Q: What does r2SCAN+rVV10 give for AcSm₂K₃Se₆ (C2/m, No. 12)?
A: The effective electron mass in the b direction is 0.48 m0, the electron effective mass at 6° from the normal to the bc plane is 0.52 m0 and the effective mass of electrons at an angle of 6° to the crystallographic c axis is 0.71 m0.

Task: estimate the r2SCAN result for RhLaH₄ (Immm, No. 71).
Answer: electron effective mass along [100] 0.11 m0, effective electron mass in the b direction 0.30 m0 and effective mass of electrons along the crystallographic c axis 0.59 m0

Q: What does r2SCAN+rVV10 give for C₁₇H₉ClN₂O₂ (P1̄, No. 2)?
A: The effective electron mass along a direction 2° from [010] is 3.4 m0 and the electron effective mass at 3° from the normal to the bc plane is 26 m0.

Task: estimate the r2SCAN+U result for Li₄MnB₂O₆ (Pnnm, No. 58).
Answer: effective mass of electrons along the crystallographic c axis 0.43 m0, effective electron mass in the b direction 0.77 m0 and electron effective mass along [100] 0.82 m0

Q: What does r2SCAN+U give for SrFeP₂O₈ (P1̄, No. 2)?
A: The electron effective mass along an axis tilted 6 degrees from [111] is 4.8 m0 and the electron effective mass along a direction 23° from [100] is 18 m0.

Task: estimate the r2SCAN result for Li₂AlCO₇P (P2₁/m, No. 11).
Answer: effective electron mass in the b direction 14 m0, electron effective mass at 10° from the normal to the bc plane 24 m0 and effective mass of electrons at an angle of 10° to the crystallographic c axis 43 m0

Task: estimate the r2SCAN result for CrLiK₂H₆ (P3̄m1, No. 164).
Answer: electron mass m* in the basal (ab) plane 1.5 m0 and effective mass of electrons along the crystallographic c axis 0.83 m0

Q: What does r2SCAN+U give for CrCaO₃ (P1̄, No. 2)?
A: The effective mass of electrons in the [110] direction is 2.2 m0, the electron effective mass along an axis tilted 23 degrees from [11̄0] is 12 m0 and the electron effective mass along an axis tilted 22 degrees from [101] is 16 m0.

Q: What does r2SCAN+rVV10 give for BaRb₂O₂ (P2₁/c, No. 14)?
A: The electron effective mass along an axis tilted 8 degrees from [101̄] is 0.43 m0, the me* at 27° from the ab-plane normal is 0.45 m0 and the effective electron mass in the b direction is 0.46 m0.

Q: What does r2SCAN+rVV10 give for Hg₆TlSe₄Br₅ (I4/m, No. 87)?
A: The electron mass m* in the basal (ab) plane is 0.49 m0 and the effective mass of electrons along the crystallographic c axis is 0.27 m0.

Task: estimate the r2SCAN+U result for MnNaKO₂ (Cccm, No. 66).
Answer: effective mass of electrons along the crystallographic c axis 0.41 m0, effective electron mass in the b direction 0.42 m0 and electron effective mass along [100] 0.44 m0

Task: estimate the r2SCAN result for TlKTeO₃ (P3̄, No. 147).
Answer: electron mass m* in the basal (ab) plane 1.0 m0 and effective mass of electrons along the crystallographic c axis 0.80 m0